Simulation summary

Task: estimate the DFT (PBEsol) result for Rb4IrS4 (space group C2/m) (remark: not the ground state).
Answer: K_0 19 GPa

Q: What does MACE-MPA-0 (machine-learned potential) give for Mn3CrCoGe3 (space group P6_322)?
A: The K_0 is 113 GPa.

Q: What does r2SCAN meta-GGA give for LaMnTiPb2 (space group I-4m2) (remark: not the ground state; doubtful)?
A: The K_0 is 64 GPa.

Experimentally, PNO (cristobalite-type, I-42d) has a bulk modulus of 80 GPa (298 K, rough Birch-Murnaghan fit to all P-V data, including above the 12-20 GPa transition, synchrotron X-ray diffraction compression).
Q: What does HSE06 hybrid DFT give for cristobalite-type PNO (space group I2_12_12_1)?
A: The K_0 is 55 GPa.

Task: estimate the DFT-LDA result for Cs3RbSe2 (space group P-4m2).
Answer: K_0 18 GPa

Task: estimate the SevenNet-l3i5 (machine-learned potential) result for W5CoRu5Pt (space group Imm2).
Answer: K_0 284 GPa

Task: estimate the HSE06 hybrid DFT result for ordered W0.625Mo0.375 (space group P4/mmm).
Answer: K_0 318 GPa

Q: What does PET-OMAD-S (machine-learned potential) give for AgSbSeS (space group R3m)?
A: The K_0 is 69 GPa.

Task: estimate the PET-OMat-S (machine-learned potential) result for SrMg2La (space group Fm-3m).
Answer: K_0 26 GPa

Task: estimate the r2SCAN meta-GGA result for Sn3SeTe2 (space group P-3m1) (on the lattice of Ge3SeTe2).
Answer: K_0 79 GPa

Task: estimate the PBEsol+D3(BJ) result for GaBP2 (space group P-4m2).
Answer: K_0 124 GPa

Q: What does PET-OMat-S (machine-learned potential) give for CoCu2 (space group P-3m1)?
A: The K_0 is 157 GPa.